DFT results

Within rev-vdW-DF2, an adlayer of SiCl on Pt(111) (1.29 nm² cell) (remark: the surface itself rearranges; at best metastable in rev-vdW-DF2) is found to have a work function (8.6 per nm²) of 4.89 eV, a mean Bader charge per adsorbate (8.6 per nm²) of 1.23 e, a work function (9.3 per nm²) of 5.15 eV and a mean Bader charge per adsorbate (9.3 per nm²) of 1.15 e.
A free-standing 0.44 nm thick (0001) film of tantalum disilicide (TaSi₂) [P6₂22, No. 180] (2 atomic layers) was studied in RPBE on rescaled r2SCAN geometries (remark: this method missed its lab check on elements' work functions), where its work function equals 4.29 eV.
A free-standing 1.1 nm thick (111) film of rhodium metal (Rh) [Fm-3m, No. 225] (5 atomic layers) was studied in PBEsol on rescaled r2SCAN geometries (remark: this method missed its lab check on elements' work functions), where its work function equals 5.33 eV.
Within r2SCAN+rVV10, aluminum (100) surface, bare before adsorption, with 0.8 × 10¹⁴ F atoms/cm² adsorbed (1.27 nm² cell) (remark: this method missed its lab check on level shifts) is found to have a work function of 4.42 eV and a change in work function from the unmodified surface of 0.00 eV.
Within rev-vdW-DF2, cyclopentadienyl on NiSi(111) with mixed Ni–Si termination (1.16 nm² cell) is found to have a work function (5.2 per nm²) of 4.08 eV and a mean Bader charge per adsorbate (5.2 per nm²) of -0.63 e.
Within r2SCAN+rVV10, a coherent epitaxial Au film on Pd(100) (3 monolayers) (remark: the slab's magnetism may be an artefact) is found to have a work function of 5.29 eV, a shortest distance from the first layer to substrate Pd of 2.84 Å, a Bader charge per atom of the first layer of -0.03 e, a magnitude of the top layer's Hirshfeld spin moment per atom of 0.00 μB and a top layer's d-band centre relative to the Fermi level of -3.66 eV.
Within rev-vdW-DF2, C-covered HfN(100) surface with Hf/N termination (atomic C adlayer) (1.03 nm² cell) (remark: the program warned about an electronic state) is found to have a work function (1.0 per nm²) of 3.18 eV, a mean Bader charge per adsorbate (1.0 per nm²) of -0.72 e, a work function (3.9 per nm²) of 4.51 eV, a mean Bader charge per adsorbate (3.9 per nm²) of -0.80 e, a work function (5.8 per nm²) of 5.30 eV and a mean Bader charge per adsorbate (5.8 per nm²) of -0.80 e.
pseudomorphic Zr on Ti(0001) (1 monolayer) was studied in r2SCAN+rVV10 (remark: the slab's magnetism may be an artefact), where its work function equals 4.42 eV, its shortest distance from the first layer to substrate Ti equals 3.06 Å, its magnitude of the top layer's Hirshfeld spin moment per atom equals 0.69 μB and its top layer's d-band centre relative to the Fermi level equals 1.56 eV.
Within RPBE on rescaled r2SCAN geometries, a free-standing 1.77 nm thick (111) film of ruthenium monosilicide (RuSi) [Pm-3m, No. 221] (21 atomic layers, both faces Si-terminated) (remark: this method missed its lab check on elements' work functions) is found to have a work function of 4.87 eV.
an epitaxial Ru film lattice-matched in plane to the bare ZrN(100) substrate (3 monolayers) was studied in r2SCAN+rVV10, where its work function equals 4.33 eV, its shortest distance from the first layer to substrate N equals 2.09 Å, its Bader charge per atom of the first layer equals -0.24 e, its magnitude of the top layer's Hirshfeld spin moment per atom equals 0.75 μB and its top layer's d-band centre relative to the Fermi level equals -1.32 eV.
Within r2SCAN+rVV10, one Ga atom on free-standing graphene with a 21.8° tilt boundary of pentagons and heptagons (where it lands, in a periodic sheet of 96 atoms) is found to have a work function (on the atom's side) of 3.99 eV.
Within rev-vdW-DF2, CO adsorbed on Ni(111) (0.85 nm² cell) is found to have a work function (1.2 per nm²) of 5.69 eV, a mean Bader charge per adsorbate (1.2 per nm²) of -0.38 e, a work function (4.7 per nm²) of 6.49 eV, a mean Bader charge per adsorbate (4.7 per nm²) of -0.35 e, a work function (7.1 per nm²) of 6.81 eV and a mean Bader charge per adsorbate (7.1 per nm²) of -0.32 e.
Within RPBE on rescaled r2SCAN geometries, a free-standing 0.86 nm diameter [100] nanowire of nickel disilicide (NiSi₂) [Fm-3m, No. 225] (24 atoms per repeat, as Ni8Si16) (remark: this method missed its lab check on elements' work functions; run without spin, though it may be magnetic) is found to have a work function of 4.72 eV.
pseudomorphic Al on Pt(110) (3 monolayers) was studied in r2SCAN+rVV10 (remark: the program warned about an electronic state; the slab's magnetism may be an artefact), where its work function equals 4.32 eV, its shortest distance from the first layer to substrate Pt equals 2.53 Å, its Bader charge per atom of the first layer equals 1.83 e and its magnitude of the top layer's Hirshfeld spin moment per atom equals 0.00 μB.
an adlayer of CH3 on Mo/N-terminated β-Mo2N(001) (1.08 nm² cell) was studied in rev-vdW-DF2 (remark: the surface itself rearranges), where its work function (13.0 per nm²) equals 3.99 eV and its mean Bader charge per adsorbate (13.0 per nm²) equals -0.24 e.
the N(CH₃)₂-covered Si-terminated HfSi(210) surface (cell axes b < c < a) (1.07 nm² cell) was studied in rev-vdW-DF2, where its work function (0.9 per nm²) equals 4.19 eV, its mean Bader charge per adsorbate (0.9 per nm²) equals -0.49 e, its work function (1.9 per nm²) equals 4.05 eV, its mean Bader charge per adsorbate (1.9 per nm²) equals -0.50 e, its work function (2.8 per nm²) equals 3.98 eV and its mean Bader charge per adsorbate (2.8 per nm²) equals -0.51 e.